DFT results

Al2Ga4As3P3 (C2, monoclinic) / GGA-PBEsol / bulk modulus 78 GPa
SrMnNiGe2 (I-4m2) / r²SCAN / bulk modulus 72 GPa
Pt5Rh2Ru7 (P3m1, trigonal) / GGA-PBEsol / bulk modulus 309 GPa
Nb2TiGe2 (P4/mbm) / SevenNet-0 (machine-learned potential) / bulk modulus 157 GPa
HgCd3MgSeTe4 (Cm, monoclinic) / MACE-MPA-0+D3(BJ) (machine-learned potential) / bulk modulus 39 GPa
WNbTa2C4 (P4mm, tetragonal) / PET-OMAD-S (machine-learned potential) / bulk modulus 310 GPa
Ta6Cr5Mn (Immm) / SevenNet-0 (machine-learned potential) / bulk modulus 244 GPa
HfZr2N3 (P21/m) / GGA-PBEsol / bulk modulus 273 GPa
In2SrGe2O8 (P-3, trigonal) / GGA-PBEsol / bulk modulus 79 GPa
lanthanum orthoantimonate (LaSbO4) (C2/c, monoclinic) / SevenNet-0+D3(BJ) (machine-learned potential) / bulk modulus 126 GPa
Al3Cu2Ni3 (P-1, triclinic) / GGA-PBEsol / bulk modulus 165 GPa
Be2Si2AsP3 (Pm, monoclinic) / GGA-PBEsol / bulk modulus 91 GPa
Ni2Ir (I4/mmm, tetragonal) / GGA-PBEsol / bulk modulus 273 GPa
Al3PAs2 (C2/m) / SevenNet-l3i5 (machine-learned potential) / bulk modulus 86 GPa
Hf3Sc3Ru4Ga2 (I4/mmm) / PET-OMAD-S (machine-learned potential) / bulk modulus 139 GPa
NiPd2Te6 (P-31m, trigonal) / PET-OMat-S (machine-learned potential) / bulk modulus 54 GPa
HfCo2Ga5 (I4/mmm) / GGA-PBEsol / bulk modulus 137 GPa
HfTl2Cl4I2 (C2/m, monoclinic) / PET-OMat-S (machine-learned potential) / bulk modulus 9 GPa
Ni2Ti6N (C2/m, monoclinic) / PET-OMat-S (machine-learned potential) / bulk modulus 141 GPa
Ni2LaGeN (Cmcm, orthorhombic) / PET-OMat-S (machine-learned potential) / bulk modulus 140 GPa
Lu2S2Te (Immm, orthorhombic) / GGA-PBEsol / bulk modulus 51 GPa
Cs2CuAuBr6 (I4/mmm) / GGA-PBEsol / bulk modulus 16 GPa
La6C2BiSb (Fm-3m, cubic) / r²SCAN / bulk modulus 66 GPa
Hf6FeAs2 (P-62m) / PET-OMat-S (machine-learned potential) / bulk modulus 132 GPa